{"formula": "2D SnGeTe2 (SnS prototype), top Ge+Te, bottom Sn+Te", "case": "relaxed from a polar start", "xc": "DFT-PBEsol", "remark": "not checked against measurements", "lattice period along the armchair axis [Å]": 4.428, "lattice parameter (zigzag) [Å]": 4.324, "thickness between the outermost atomic planes [Å]": 3.05, "off-centre shift of the cations in the armchair direction [Å]": 0.210, "2D in-plane polarization Pin [pC/m]": 233, "out-of-plane electrostatic potential difference Δφ, vacuum above minus below [V]": -0.300}
{"formula": "2D SnSiSe2 (SnS prototype), top Si+Se, bottom Sn+Se", "case": "relaxed from a polar start", "xc": "r2SCAN+rVV10", "remark": "not checked against measurements; another form is lower than the polar one", "lattice period along the armchair axis [Å]": 4.825, "lattice parameter (zigzag) [Å]": 3.782, "thickness between the outermost atomic planes [Å]": 2.77, "off-centre shift of the cations in the armchair direction [Å]": 0.638, "out-of-plane electrostatic potential difference Δφ, vacuum above minus below [V]": -0.875}